DFT results

[HSE06-D3(BJ)//r²SCAN+rVV10] otherwise clean Si(001)-2×1 with one P atom in the nearest top site of the same kind that isn't bonded to the site, reaction H* + H* → H2(g) (recombinative desorption) at the two atoms of one dimer (Si-H and Si-H), 2.36 nm² supercell (remark: not checked against measurements): reaction energy (to the separated products) = 2.10 eV, reaction energy (to the adsorbed products, before desorption) = 2.01 eV, desorption energy of the gaseous product = 0.09 eV
[r²SCAN+rVV10//rev-vdW-DF2] reaction Ru(CH3)Cp(CO)2* → RuCp(CO)2* + CH3* on Ru(0001) (remark: this method puts whole depositions too far uphill): reaction energy (each species adsorbed separately) = -1.36 eV
[rev-vdW-DF2//r²SCAN+rVV10] a-HfO2 with an OH site density of 6.7 sites/nm², reaction O-H* + HfCp2Cl2 → O-Hf(C5H5)2Cl* + HCl (HfCp2Cl2 = dichlorobis(cyclopentadienyl)hafnium) at a full inhibitor layer of (dimethylamino)trimethylsilane (bound by SiMe3(NMe2) + H* → SiC3H9* + C2H7N; 2.5 per nm²), less one molecule per cell,, surface cell area 1.19 nm² (remark: not checked against measurements; one patch of a glass that a learned potential made): reaction energy (from the separated reactants to the separated products) = 0.23 eV
[rev-vdW-DF2//r²SCAN+rVV10] otherwise clean pseudomorphic Si0.5Ge0.5(001)-2×1 on Si (−2.0% in-plane strain), reaction GeH2* → GeH* + H* (decomposition of an adsorbed fragment; the group's H moves to a surface Ge atom that is bonded to its site) bridging neighbouring atoms of two dimers in one row (Si and Si), 2.36 nm² supercell (remark: not checked against measurements; one random arrangement of the alloy): reaction energy (to the product, at the best site found) = -0.34 eV
[RPBE//rev-vdW-DF2] the reaction Cu(CH3)* → Cu* + CH3* on Cu(111) (remark: this method puts whole depositions too far uphill): reaction energy (each species adsorbed separately) = 0.45 eV
[rev-vdW-DF2] the reaction BH2OC(CH3)(CHC(CH3)(O))* → BHOC(CH3)(CHC(CH3)(O))* + H* on Rh(211) (remark: not checked against measurements; a bond is so stretched that an adsorbate may be little more than its pieces): reaction energy (each species adsorbed separately) = -0.24 eV
[RPBE//r²SCAN+rVV10] bare Si(100)-p(2×2) buckled-dimer surface, etch step (*Si)2(*SiBr)SiBr → the surface without it + SiBr2(g) (SiBr2 leaving, with its neighbour's Br; once the site has reacted with 1 Br2), 1.18 nm² supercell (remark: r2SCAN+rVV10 missed its lab check on desorption; for the first to leave a perfect terrace): reaction energy (to the separated products) = 4.22 eV, desorption energy of the gaseous product = 1.87 eV
[HSE06-D3(BJ)//r²SCAN+rVV10] amorphous Si3N4 with 4.3×10¹⁴ cm⁻² NH2 and 4.3×10¹⁴ cm⁻² NH, reaction MoOF4 → MoOF3* + F* at a full inhibitor layer of acetylacetone (enol) (bound by Hacac + NH2* → C5H7O2* + NH3; 3.4 per nm²), less one molecule per cell,, surface cell area 1.16 nm² (remark: not checked against measurements; its edge-sharing tetrahedra may be unusually reactive; one patch of a glass that a learned potential made; other bonds change too; the slab has a lower form): reaction energy (from the separated reactants to the adsorbed products) = -1.17 eV